Computed values

Compound	Symmetry	System	Method	Remark	Result
monoclinic HfO<sub>2</sub>	P2<sub>1</sub>/c	Mg<sub>Hf</sub>-Y<sub>Hf</sub> associate, charge 0, spin 1/2, about C1 symmetry, nucleus: O with 1 O at 1.32 Å, 1 Hf at 2.26 Å and 1 Y at 2.39 Å, 1.32 Å from the atom with the most spin	DD-PBE0 on HSE06 geometries	-	isotropic ¹⁷O HFCC -38.6 MHz; axial component of the ¹⁷O hyperfine tensor, (A∥ − A<sub>iso</sub>)/2 -72.8 MHz; Voronoi atomic spin population ρ 0.402 electrons
θ-Al<sub>2</sub>O<sub>3</sub>	-	N<sub>O</sub>-H<sub>i</sub> associate, charge -1, spin 1/2, on the O site with 3 Al at a mean 1.83 Å, about Cs symmetry, nucleus: O with 4 Al at 1.84 to 2.00 Å, 2.38 Å from the atom with the most spin, mean of 2 alike	DD-PBE0 on HSE06 geometries	this charge is never the stable one	isotropic ¹⁷O HFCC -55.0 MHz; axial component of the ¹⁷O hyperfine tensor, (A∥ − A<sub>iso</sub>)/2 -4.14 MHz; ¹⁷O C<sub>Q</sub> -0.71 MHz; Voronoi atomic spin population ρ 0.034 electrons